When TaWSe3Te in Pm is calculated with r2SCAN+D3(BJ), the average volume per atom is 22.5 Å³/atom.